Simulation summary

ωB97X-D3(BJ) run on gaseous GeHF2Cl⁻, doublet, anion of: chlorodifluorogermane finished: stockholder (Hirshfeld) charge on Ge = 0.22 e, stockholder (Hirshfeld) charge on H = -0.10 e, algebraically smallest Hirshfeld charge of an individual fluorine atom = -0.36 e, most positive F net atomic charge by Hirshfeld partitioning = -0.31 e, stockholder (Hirshfeld) charge on Cl = -0.45 e, spin population (Hirshfeld) of the germanium atom = 0.58
ωB97X-D3(BJ) run on gaseous GeH(NH2)⁻, doublet, anion of: amidohydridogermanium finished: stockholder (Hirshfeld) charge on Ge = -0.50 e, Hirshfeld partial charge on the terminal hydrogen bound to the central germanium = -0.18 e, Hirshfeld charge of the amido ligand = -0.32 e, spin population (Hirshfeld) of the germanium atom = 0.86, net Hirshfeld spin population at the lone H ligand of the central Ge = 0.03, Hirshfeld spin population on the NH2 ligand = 0.10
ωB97X-D3(BJ) run on gaseous GeH(OMe)2, name: hydridodimethoxogermanium finished: stockholder (Hirshfeld) charge on Ge = 0.41 e, Hirshfeld partial charge on the terminal hydrogen bound to the central germanium = -0.04 e, Hirshfeld partial charge of each methoxide ligand = -0.18 e, spin population (Hirshfeld) of the germanium atom = 0.64, net Hirshfeld spin population at the lone H ligand of the central Ge = 0.12, Hirshfeld spin population ρs of each OCH₃ ligand = 0.12
ωB97X-D3(BJ) run on gaseous GeH2(NH2)⁺, singlet, cation of: amidodihydridogermanium finished: stockholder (Hirshfeld) charge on Ge = 0.76 e, Hirshfeld atomic charge of each terminal H bound to the Ge centre = 0.04 e, Hirshfeld charge of the amido ligand = 0.15 e
ωB97X-D3(BJ) run on gaseous GeCl(NMe2), name: chloro(dimethylamido)germanium finished: stockholder (Hirshfeld) charge on Ge = 0.30 e, stockholder (Hirshfeld) charge on Cl = -0.22 e, dimethylamido ligand charge (Hirshfeld) = -0.08 e
ωB97X-D3(BJ) run on gaseous GeBrI, name: bromoiodogermylene finished: stockholder (Hirshfeld) charge on Ge = 0.30 e, stockholder (Hirshfeld) charge on Br = -0.17 e, stockholder (Hirshfeld) charge on I = -0.13 e
ωB97X-D3(BJ) run on gaseous GeH2(NMe3)⁻, doublet, in loosely held pieces, anion of: dihydrido(trimethylamine)germanium finished: stockholder (Hirshfeld) charge on Ge = -0.56 e, spin population (Hirshfeld) of the germanium atom = 0.91
ωB97X-D3(BJ) run on gaseous GeF4(NMe3), name: tetrafluoro(trimethylamine)germanium finished: stockholder (Hirshfeld) charge on Ge = 0.62 e, algebraically smallest Hirshfeld charge of an individual fluorine atom = -0.26 e, most positive F net atomic charge by Hirshfeld partitioning = -0.23 e, Hirshfeld charge on the trimethylamine ligand = 0.32 e
ωB97X-D3(BJ) run on gaseous GeH(OH)3⁻, doublet, anion of: trihydroxygermane (remark: the ion is at best metastable) finished: stockholder (Hirshfeld) charge on Ge = 0.14 e, Hirshfeld partial charge on the terminal hydrogen bound to the central germanium = -0.14 e, Hirshfeld charge of the least positive hydroxo (OH) ligand = -0.37 e, maximum Hirshfeld group charge q(OH) of an individual hydroxo ligand = -0.31 e, spin population (Hirshfeld) of the germanium atom = 0.57, net Hirshfeld spin population at the lone H ligand of the central Ge = 0.19
ωB97X-D3(BJ) run on gaseous Ge(OH)2⁺, doublet, cation of: dihydroxogermanium finished: stockholder (Hirshfeld) charge on Ge = 0.90 e, Hirshfeld group charge of each hydroxido ligand = 0.05 e, spin population (Hirshfeld) of the germanium atom = 0.58, Hirshfeld spin population on each OH ligand = 0.21
ωB97X-D3(BJ) run on gaseous Ge(OEt)⁺, singlet, cation of: ethoxogermanium finished: stockholder (Hirshfeld) charge on Ge = 0.89 e, Hirshfeld group charge q(OEt) = 0.11 e
ωB97X-D3(BJ) run on gaseous GeMe3(SiMe3), name: trimethyl(trimethylsilyl)germane finished: stockholder (Hirshfeld) charge on Ge = 0.28 e, net charge on each methyl ligand from Hirshfeld population analysis = -0.10 e, Hirshfeld charge on the trimethylsilyl ligand = 0.02 e
ωB97X-D3(BJ) run on gaseous GeBrI2, name: bromodiiodogermyl radical finished: stockholder (Hirshfeld) charge on Ge = 0.23 e, stockholder (Hirshfeld) charge on Br = -0.12 e, charge on each iodine atom by Hirshfeld partitioning = -0.06 e, spin population (Hirshfeld) of the germanium atom = 0.50, spin population (Hirshfeld) of the bromine atom = 0.13, unpaired spin population on each iodine from Hirshfeld analysis = 0.18
ωB97X-D3(BJ) run on gaseous GeMe2Cl⁻, singlet, anion of: chlorodimethylgermanium finished: stockholder (Hirshfeld) charge on Ge = -0.07 e, net charge on each methyl ligand from Hirshfeld population analysis = -0.27 e, stockholder (Hirshfeld) charge on Cl = -0.40 e
ωB97X-D3(BJ) run on gaseous GeMe3(OPh)⁺, doublet, cation of: trimethyl(phenoxy)germane finished: stockholder (Hirshfeld) charge on Ge = 0.52 e, net charge on each methyl ligand from Hirshfeld population analysis = -0.01 e, Hirshfeld charge on the phenoxo ligand = 0.50 e, spin population (Hirshfeld) of the germanium atom = 0.01, spin population (Hirshfeld) of each Me ligand = 0.01, Hirshfeld spin population on the phenoxo ligand = 0.98
ωB97X-D3(BJ) run on gaseous GeCl2(NMe3)⁺, doublet, cation of: dichloro(trimethylamine)germanium finished: stockholder (Hirshfeld) charge on Ge = 0.48 e, charge on each chlorine atom by Hirshfeld partitioning = -0.03 e, Hirshfeld charge on the trimethylamine ligand = 0.58 e, spin population (Hirshfeld) of the germanium atom = 0.60, unpaired spin population on each chlorine from Hirshfeld analysis = 0.14, Hirshfeld spin population on the trimethylamine ligand = 0.12
ωB97X-D3(BJ) run on gaseous GeMe(OMe), name: methoxo(methyl)germanium finished: stockholder (Hirshfeld) charge on Ge = 0.32 e, Hirshfeld (stockholder) charge of the coordinated methyl group = -0.12 e, Hirshfeld charge of the OMe group = -0.20 e